| compound | system | method | remark | result |
|---|---|---|---|---|
| the gas-phase oxidative addition Ru(CH2CHCH2)2 + H2 → RuH2(CH2CHCH2)2 | - | transition-state theory with Eckart tunneling on ωB97M-V//ωB97X-D3(BJ) | this method missed its lab check on rates; in ωB97M-V at 300 °C it's limited by collisions, so only an upper bound; overstated, as the saddle lies below the reactants; may be far slower at low pressure | log10 of the bimolecular rate constant in cm³/(molecule·s) at 100 °C (high-pressure limit) -8.8; log10 of the bimolecular rate constant in cm³/(molecule·s) at 200 °C (high-pressure limit) -8.8; log10 of the bimolecular rate constant in cm³/(molecule·s) at 300 °C (high-pressure limit) -8.7; log10 of the bimolecular rate constant in cm³/(molecule·s) at 400 °C (high-pressure limit) -8.7 |
| gas-phase reaction Si(CH3)3(N(CH3)2) + SiH(OSiH3)3 → SiH(CH3)3 + Si(OSiH3)3(N(CH3)2) | second reactant: a molecular model of a hydride; surface modeled: silica | transition-state theory with Eckart tunneling on ωB97M-V//ωB97X-D3(BJ) | not checked against measurements | log10 of the bimolecular rate constant in cm³/(molecule·s) at 100 °C (high-pressure limit) -32.0; log10 of the bimolecular rate constant in cm³/(molecule·s) at 200 °C (high-pressure limit) -28.9; log10 of the bimolecular rate constant in cm³/(molecule·s) at 300 °C (high-pressure limit) -26.9; log10 of the bimolecular rate constant in cm³/(molecule·s) at 400 °C (high-pressure limit) -25.4 |
| vapor-phase conversion of SiBr4 and Al(CH3)2Cl into SiBr3Cl and Al(CH3)2Br by exchange of ligands | - | transition-state theory with Eckart tunneling on r²SCAN-D4//ωB97X-D3(BJ) | not checked against measurements | log10 of the bimolecular rate constant in cm³/(molecule·s) at 100 °C (high-pressure limit) -24.1; log10 of the bimolecular rate constant in cm³/(molecule·s) at 200 °C (high-pressure limit) -22.2; log10 of the bimolecular rate constant in cm³/(molecule·s) at 300 °C (high-pressure limit) -20.9; log10 of the bimolecular rate constant in cm³/(molecule·s) at 400 °C (high-pressure limit) -20.0 |
| gas-phase reaction Ru(C2H5)Cp(CO) + SiF(OH)(OSiH3)2 → RuH(OSiF(OSiH3)2)(C2H5)Cp(CO) | second reactant: a molecular model of a silanol beside a fluoride; surface modeled: silica | transition-state theory with Eckart tunneling on PBE0-D3(BJ)//ωB97X-D3(BJ) | not checked against measurements | log10 of the bimolecular rate constant in cm³/(molecule·s) at 100 °C (high-pressure limit) -26.0; log10 of the bimolecular rate constant in cm³/(molecule·s) at 200 °C (high-pressure limit) -24.2; log10 of the bimolecular rate constant in cm³/(molecule·s) at 300 °C (high-pressure limit) -23.0; log10 of the bimolecular rate constant in cm³/(molecule·s) at 400 °C (high-pressure limit) -22.1 |
| protonolysis reaction WO2Cl2(g) + HCOOH(g) → WO2(HCOO)Cl(g) + HCl(g) | - | transition-state theory with Eckart tunneling on PW6B95-D3(BJ)//ωB97X-D3(BJ) | the same calculation in ωB97M-V missed its lab check on rates; a lower saddle may exist | log10 of the bimolecular rate constant in cm³/(molecule·s) at 100 °C (high-pressure limit) -19.0; log10 of the bimolecular rate constant in cm³/(molecule·s) at 200 °C (high-pressure limit) -18.0; log10 of the bimolecular rate constant in cm³/(molecule·s) at 300 °C (high-pressure limit) -17.3; log10 of the bimolecular rate constant in cm³/(molecule·s) at 400 °C (high-pressure limit) -16.8 |
| gas-phase silylation Rh(acac)(cod) + SiH4 → Rh(SiH3)(cod) + Hacac | Hacac: acetylacetone (enol), acac: acetylacetonate, cod: 1,5-cyclooctadiene | transition-state theory with Eckart tunneling on PW6B95-D3(BJ)//ωB97X-D3(BJ) | not checked against measurements | log10 of the bimolecular rate constant in cm³/(molecule·s) at 100 °C (high-pressure limit) -27.6; log10 of the bimolecular rate constant in cm³/(molecule·s) at 200 °C (high-pressure limit) -24.4; log10 of the bimolecular rate constant in cm³/(molecule·s) at 300 °C (high-pressure limit) -22.3; log10 of the bimolecular rate constant in cm³/(molecule·s) at 400 °C (high-pressure limit) -20.7 |
| gas-phase ligand exchange between Ta(N(CH3)2)5 and SiH4 yielding Ta(N(CH3)2)4(SiH3) and HN(CH3)2 | - | transition-state theory with Eckart tunneling on PW6B95-D3(BJ)//ωB97X-D3(BJ) | not checked against measurements | log10 of the bimolecular rate constant in cm³/(molecule·s) at 100 °C (high-pressure limit) -29.8; log10 of the bimolecular rate constant in cm³/(molecule·s) at 200 °C (high-pressure limit) -26.4; log10 of the bimolecular rate constant in cm³/(molecule·s) at 300 °C (high-pressure limit) -24.2; log10 of the bimolecular rate constant in cm³/(molecule·s) at 400 °C (high-pressure limit) -22.6 |
| vapor-phase conversion of Al(CH3)2Cl and Si2H6 into AlH(CH3)Cl and CH3SiH2SiH3 by exchange of ligands | - | transition-state theory with Eckart tunneling on ωB97M-V//ωB97X-D3(BJ) | not checked against measurements | log10 of the bimolecular rate constant in cm³/(molecule·s) at 100 °C (high-pressure limit) -29.3; log10 of the bimolecular rate constant in cm³/(molecule·s) at 200 °C (high-pressure limit) -26.3; log10 of the bimolecular rate constant in cm³/(molecule·s) at 300 °C (high-pressure limit) -24.3; log10 of the bimolecular rate constant in cm³/(molecule·s) at 400 °C (high-pressure limit) -22.9 |
| gas-phase protolytic ligand exchange between WF6 and (CH3)3CNH2 forming W((CH3)3CNH)F5 and HF | - | transition-state theory with Eckart tunneling on r²SCAN-D4//ωB97X-D3(BJ) | the same calculation in ωB97M-V missed its lab check on rates | log10 of the bimolecular rate constant in cm³/(molecule·s) at 100 °C (high-pressure limit) -27.3; log10 of the bimolecular rate constant in cm³/(molecule·s) at 200 °C (high-pressure limit) -24.8; log10 of the bimolecular rate constant in cm³/(molecule·s) at 300 °C (high-pressure limit) -23.1; log10 of the bimolecular rate constant in cm³/(molecule·s) at 400 °C (high-pressure limit) -21.9 |
| the gas-phase abstraction Ir(EtCp)(chd) + H → Ir(cyclo[C(CH2CH2)CHCHCHCH])(chd) + H2 | chd: 1,3-cyclohexadiene | transition-state theory with Eckart tunneling on PBE0-D3(BJ)//ωB97X-D3(BJ) | not checked against measurements | log10 of the bimolecular rate constant in cm³/(molecule·s) at 100 °C (high-pressure limit) -14.5; log10 of the bimolecular rate constant in cm³/(molecule·s) at 200 °C (high-pressure limit) -13.8; log10 of the bimolecular rate constant in cm³/(molecule·s) at 300 °C (high-pressure limit) -13.3; log10 of the bimolecular rate constant in cm³/(molecule·s) at 400 °C (high-pressure limit) -12.9 |
| addition reaction WO2Cl2 + N2H4 → WO(NH2NH)(OH)Cl2 in the gas phase | - | transition-state theory with Eckart tunneling on ωB97M-V//ωB97X-D3(BJ) | not checked against measurements; may be far slower at low pressure | log10 of the bimolecular rate constant in cm³/(molecule·s) at 100 °C (high-pressure limit) -20.3; log10 of the bimolecular rate constant in cm³/(molecule·s) at 200 °C (high-pressure limit) -19.3; log10 of the bimolecular rate constant in cm³/(molecule·s) at 300 °C (high-pressure limit) -18.6; log10 of the bimolecular rate constant in cm³/(molecule·s) at 400 °C (high-pressure limit) -18.0 |
| the gas-phase reaction MoOF4 + Si(CH3)(OSiH3)3 → Mo(OSi(OSiH3)3)(CH3)F4 | second reactant: a molecular model of a methyl; surface modeled: a low-k organosilicate | transition-state theory with Eckart tunneling on ωB97M-V//ωB97X-D3(BJ) | not checked against measurements | log10 of the bimolecular rate constant in cm³/(molecule·s) at 100 °C (high-pressure limit) -45.4; log10 of the bimolecular rate constant in cm³/(molecule·s) at 200 °C (high-pressure limit) -39.2; log10 of the bimolecular rate constant in cm³/(molecule·s) at 300 °C (high-pressure limit) -35.1; log10 of the bimolecular rate constant in cm³/(molecule·s) at 400 °C (high-pressure limit) -32.2 |
| gas-phase reaction HF + SiH(NH2)3 → H2 + SiF(NH2)3 | second reactant: a molecular model of a hydride on nitride; surface modeled: silicon nitride | transition-state theory with Eckart tunneling on r²SCAN-D4//ωB97X-D3(BJ) | not checked against measurements | log10 of the bimolecular rate constant in cm³/(molecule·s) at 100 °C (high-pressure limit) -22.3; log10 of the bimolecular rate constant in cm³/(molecule·s) at 200 °C (high-pressure limit) -20.5; log10 of the bimolecular rate constant in cm³/(molecule·s) at 300 °C (high-pressure limit) -19.3; log10 of the bimolecular rate constant in cm³/(molecule·s) at 400 °C (high-pressure limit) -18.4 |
| addition reaction VOCl3 + N2H4 → V(NH2NH)(OH)Cl3 in the gas phase | - | transition-state theory with Eckart tunneling on CCSD(T)//ωB97X-D3(BJ) | not checked against measurements; may be far slower at low pressure; its basis overbinds saddles with such heavy atoms, so the barrier is probably too low | log10 of the bimolecular rate constant in cm³/(molecule·s) at 100 °C (high-pressure limit) -27.0; log10 of the bimolecular rate constant in cm³/(molecule·s) at 200 °C (high-pressure limit) -24.6; log10 of the bimolecular rate constant in cm³/(molecule·s) at 300 °C (high-pressure limit) -23.0; log10 of the bimolecular rate constant in cm³/(molecule·s) at 400 °C (high-pressure limit) -21.7 |
| gas-phase conversion of AlH(CH3)2 to AlH(SiCl3)(CH3) via silylation by SiHCl3 with release of CH4 | - | transition-state theory with Eckart tunneling on PW6B95-D3(BJ)//ωB97X-D3(BJ) | not checked against measurements | log10 of the bimolecular rate constant in cm³/(molecule·s) at 100 °C (high-pressure limit) -29.6; log10 of the bimolecular rate constant in cm³/(molecule·s) at 200 °C (high-pressure limit) -26.5; log10 of the bimolecular rate constant in cm³/(molecule·s) at 300 °C (high-pressure limit) -24.4; log10 of the bimolecular rate constant in cm³/(molecule·s) at 400 °C (high-pressure limit) -22.9 |
| vapor-phase conversion of SiF4 and Al(CH3)3 into SiF3CH3 and Al(CH3)2F by exchange of ligands | - | transition-state theory with Eckart tunneling on PW6B95-D3(BJ)//ωB97X-D3(BJ) | not checked against measurements | log10 of the bimolecular rate constant in cm³/(molecule·s) at 100 °C (high-pressure limit) -18.1; log10 of the bimolecular rate constant in cm³/(molecule·s) at 200 °C (high-pressure limit) -17.3; log10 of the bimolecular rate constant in cm³/(molecule·s) at 300 °C (high-pressure limit) -16.7; log10 of the bimolecular rate constant in cm³/(molecule·s) at 400 °C (high-pressure limit) -16.3 |
| gas-phase oxidative-addition pathway from Co(CH2CHCH2)(CO)2 + HCl to CoH(CH2CHCH2)Cl(CO)2 | - | transition-state theory with Eckart tunneling on r²SCAN-D4//ωB97X-D3(BJ) | the same calculation in ωB97M-V missed its lab check on rates; may be far slower at low pressure | log10 of the bimolecular rate constant in cm³/(molecule·s) at 100 °C (high-pressure limit) -15.7; log10 of the bimolecular rate constant in cm³/(molecule·s) at 200 °C (high-pressure limit) -15.2; log10 of the bimolecular rate constant in cm³/(molecule·s) at 300 °C (high-pressure limit) -14.8; log10 of the bimolecular rate constant in cm³/(molecule·s) at 400 °C (high-pressure limit) -14.5 |
| gas-phase reaction Si(CH3)3(N(CH3)2) + cyclo[NHSiH2NHSiH2] → Si(CH3)3(cyclo[NSiH2NHSiH2]) + HN(CH3)2 | second reactant: a molecular model of a silazane ring of two Si; surface modeled: silicon nitride | transition-state theory with Eckart tunneling on ωB97M-V//ωB97X-D3(BJ) | not checked against measurements; a structure keeps a stray imaginary mode | log10 of the bimolecular rate constant in cm³/(molecule·s) at 100 °C (high-pressure limit) -31.5; log10 of the bimolecular rate constant in cm³/(molecule·s) at 200 °C (high-pressure limit) -28.2; log10 of the bimolecular rate constant in cm³/(molecule·s) at 300 °C (high-pressure limit) -26.1; log10 of the bimolecular rate constant in cm³/(molecule·s) at 400 °C (high-pressure limit) -24.6 |
| protonolysis reaction AlH(CH3)2(g) + CH3OH(g) → Al(CH3O)(CH3)2(g) + H2(g) | - | transition-state theory with Eckart tunneling on CCSD(T)//ωB97X-D3(BJ) | the same calculation in ωB97M-V missed its lab check on rates; overstated, as the saddle lies below the reactants | log10 of the bimolecular rate constant in cm³/(molecule·s) at 100 °C (high-pressure limit) -10.4; log10 of the bimolecular rate constant in cm³/(molecule·s) at 200 °C (high-pressure limit) -11.2; log10 of the bimolecular rate constant in cm³/(molecule·s) at 300 °C (high-pressure limit) -11.6; log10 of the bimolecular rate constant in cm³/(molecule·s) at 400 °C (high-pressure limit) -11.9 |
| protonolysis reaction Al(CH3)3(g) + N2H4(g) → Al(NH2NH)(CH3)2(g) + CH4(g) | - | transition-state theory with Eckart tunneling on PW6B95-D3(BJ)//ωB97X-D3(BJ) | the same calculation in ωB97M-V missed its lab check on rates | log10 of the bimolecular rate constant in cm³/(molecule·s) at 100 °C (high-pressure limit) -16.5; log10 of the bimolecular rate constant in cm³/(molecule·s) at 200 °C (high-pressure limit) -16.0; log10 of the bimolecular rate constant in cm³/(molecule·s) at 300 °C (high-pressure limit) -15.6; log10 of the bimolecular rate constant in cm³/(molecule·s) at 400 °C (high-pressure limit) -15.2 |
| the gas-phase ligand exchange GeH4 + Zn(C2H5)2 → GeH3CH2CH3 + ZnH(C2H5) | - | transition-state theory with Eckart tunneling on ωB97M-V//ωB97X-D3(BJ) | not checked against measurements | log10 of the bimolecular rate constant in cm³/(molecule·s) at 100 °C (high-pressure limit) -35.7; log10 of the bimolecular rate constant in cm³/(molecule·s) at 200 °C (high-pressure limit) -31.0; log10 of the bimolecular rate constant in cm³/(molecule·s) at 300 °C (high-pressure limit) -28.0; log10 of the bimolecular rate constant in cm³/(molecule·s) at 400 °C (high-pressure limit) -25.8 |
| vapor-phase conversion of Rh(CH2CHCH2)(CO)2 and AlH3 into RhH(CO)2 and AlH2(CH2CHCH2) by exchange of ligands | - | transition-state theory with Eckart tunneling on r²SCAN-D4//ωB97X-D3(BJ) | not checked against measurements; in ωB97M-V at 300 °C it's limited by the products' separation, so only an upper bound; overstated, as the saddle lies below the reactants | log10 of the bimolecular rate constant in cm³/(molecule·s) at 100 °C (high-pressure limit) -19.9; log10 of the bimolecular rate constant in cm³/(molecule·s) at 200 °C (high-pressure limit) -17.1; log10 of the bimolecular rate constant in cm³/(molecule·s) at 300 °C (high-pressure limit) -15.2; log10 of the bimolecular rate constant in cm³/(molecule·s) at 400 °C (high-pressure limit) -13.9 |
| gas-phase reaction Ru(tmm)(CO)2 + Si(OH)(CH3)(OSiH3)2 → RuH(OSi(CH3)(OSiH3)2)(tmm)(CO)2 | second reactant: a molecular model of a silanol beside a methyl; surface modeled: a low-k organosilicate; tmm: trimethylenemethane | transition-state theory with Eckart tunneling on ωB97M-V//ωB97X-D3(BJ) | not checked against measurements; in ωB97M-V at 300 °C it's limited by the product's own Gibbs energy, so only an upper bound; the pair has a much lower bound form, so the molecule may stay on the site instead; a species has a lower, rearranged form; needs a change of spin, so may be far slower; a species is a high-lying triplet, not what would really form | base-10 logarithm of the bimolecular rate constant in cm³ molecule⁻¹ s⁻¹ for the singlet path at 100 °C in the high-pressure limit -34.5; base-10 logarithm of the bimolecular rate constant in cm³ molecule⁻¹ s⁻¹ for the singlet path at 200 °C in the high-pressure limit -30.4; base-10 logarithm of the bimolecular rate constant in cm³ molecule⁻¹ s⁻¹ for the singlet path at 300 °C in the high-pressure limit -27.7; base-10 logarithm of the bimolecular rate constant in cm³ molecule⁻¹ s⁻¹ for the singlet path at 400 °C in the high-pressure limit -25.7 |
| gas-phase abstraction MoO2(acac)2 + H → MoO2(CH3C(O)CHC(CH2)O)(acac) + H2 | acac: acetylacetonate | transition-state theory with Eckart tunneling on ωB97M-V//ωB97X-D3(BJ) | not checked against measurements | log10 of the bimolecular rate constant in cm³/(molecule·s) at 100 °C (high-pressure limit) -14.9; log10 of the bimolecular rate constant in cm³/(molecule·s) at 200 °C (high-pressure limit) -14.1; log10 of the bimolecular rate constant in cm³/(molecule·s) at 300 °C (high-pressure limit) -13.5; log10 of the bimolecular rate constant in cm³/(molecule·s) at 400 °C (high-pressure limit) -13.0 |